silicon dangling bond back-bonded to three silicon atoms near the interface of HfSiO4 with Si(001), 0.5 Å into the Si from interface 2, the lower (001) face of Si against HfSiO4, total charge 0, reaction: Si• + H2O → Si-OH + H by HISS (remark: one path at one site in one model; the released atom ends up bonded, not free; an end point may not be fully relaxed; more than one step, with one saddle converged; not checked against measurements) → reverse activation energy 1.25 eV
(100)-oriented Si0.5Ge0.5 with a 2×1 surface whose dimer atoms each carry one Cl, etch step (*Si)SiCl3 + *Ge-Cl → *Si-*Ge + SiCl4(g), where the two that stay were already bonded before the step (SiCl4 leaving, with a neighbour's Cl; once the site has reacted with 2 HCl), Si center with initial d(Si–Cl) = 2.04, 2.04, 2.04 Å and d(Si–Si) = 2.38 Å, breaking the 2.38 Å bond, cell area 1.22 nm² by r2SCAN+rVV10 (remark: this method missed its lab check on barriers; includes the strain of a crowded layer; may include the relief of strain in an etched pit; one random arrangement of the alloy) → backward activation energy E_a,b (adsorbed products as reference) 0.82 eV
Ru(10-10) with its terrace covered by 1.1 Cl per nm², etch step *RuOCl2 + *Cl → RuOCl3(g) (the Ru is an adatom, and takes Cl from the terrace), 0.92 nm² surface cell by r2SCAN+rVV10 (remark: not checked against measurements; its electronic state is in doubt; r2SCAN+rVV10's magnetism here may be an artefact) → transition-state energy relative to the adsorbed products 0.15 eV
an O vacancy near the interface of amorphous HfO2 on amorphous SiO2 (model 2), 1.2 Å into the amorphous SiO2 from interface 1, total charge 0, reaction: Si-Si + HF → Si-F + H-Si by r2SCAN+rVV10 (remark: one path at one site in one model; an end point may not be fully relaxed; may include a change elsewhere in the stack; the products have a lower arrangement; not checked against measurements) → reverse activation energy 2.00 eV
clean (-111) facet of m-HfO2, ligand transfer O* + GeF4 → O-GeF3* + F*, which hands F to a top Hf atom (originally bonded to 6 O), 1.31 nm² surface cell by RPBE//r2SCAN+rVV10 (remark: not checked against measurements; a higher saddle may lie on the way; the saddle covers only a later part of the step; the saddle covers only part of the step) → reverse activation energy -0.02 eV
CaF2(111), ligand transfer F* + HBr → Br* + HF, which hands Br to a top Ca atom (originally bonded to 7 F), 1.52 nm² cell by ωB97M-V//r2SCAN+rVV10 (remark: r2SCAN+rVV10 missed its lab check on barriers; a barrierless path may exist; a higher saddle may lie on the way; the saddle covers only a later part of the step; the saddle covers only part of the step) → transition-state energy relative to the adsorbed products 0.38 eV
•C≡Si3 defect near the interface of SiO2 on polar-face 4H-SiC in model 2, 0.8 Å into the 4H-SiC from interface 2, the C face, (000-1), of 4H-SiC against SiO2, total charge 0, reaction: C• + H2 → C-H + H by r2SCAN+rVV10 (remark: one path at one site in one model; the same calculation in HSE06 missed its lab check) → reverse activation energy 0.12 eV
Si(111), with one F on each top Si atom, etch step (*Si)SiF3 + Cl(g) → *Si• + SiClF3(g) (Cl• breaking the last Si-Si back bond; once the site has reacted with 2 F2), 1.15 nm² cell by RPBE//r2SCAN+rVV10 (remark: r2SCAN+rVV10 missed its lab check on barriers; an adsorbed atom starts beneath the surface; its electronic state is in doubt; semilocal DFT tends to lower or remove radicals' barriers) → transition-state energy relative to the adsorbed products 3.43 eV, overall barrier including desorption (largest rise from any state to a later one) 0.20 eV
O vacancy close to the SiO2/GaN interface for the two polar orientations of GaN, 6.1 Å into the amorphous SiO2 from interface 1, the Ga face, (0001), of GaN against SiO2, total charge 0, reaction: Si-Si + a free H atom → Si• + H-Si, or a bridge of H by r2SCAN+rVV10 (remark: one path at one site in one model; a doubtful saddle; no saddle lies above both ends; not checked against measurements) → reverse activation energy 1.91 eV
regular O site near the Si4O5N2/Si(001) interface, 0.2 Å into the Si from interface 1, total charge +1, reaction: H in a bond of the channel → H on the interface's O by HSE06 (remark: one path at one site in one model; an end point may not be fully relaxed; more than one step, with one saddle converged; not checked against measurements) → reverse activation energy 1.16 eV
amorphous SiO2 bearing 1.4 free OH groups per nm², ligand transfer O* + GeF4 → O-GeF3* + F*, which hands F to a top Si atom (originally bonded to 4 O), 1.45 nm² surface cell by r2SCAN+rVV10 (remark: not checked against measurements; a higher saddle may lie on the way; one patch of a glass that a learned potential made; the saddle covers only a later part of the step; the saddle covers only part of the step; the site is in a strained three-membered ring; the surface is metastable, as it has a lower form) → reverse activation energy 1.97 eV
LaF3(0001) slab, ligand transfer F* + B(OCH3)3 → OCH3* + BF(OCH3)2, which hands OCH3 to a top La atom (originally bonded to 9 F), 1.33 nm² surface cell by rev-vdW-DF2//r2SCAN+rVV10 (remark: r2SCAN+rVV10 missed its lab check on barriers; a higher saddle may lie on the way; a lower path may exist; the saddle covers only a later part of the step; the saddle covers only part of the step) → transition-state energy relative to the adsorbed products 0.73 eV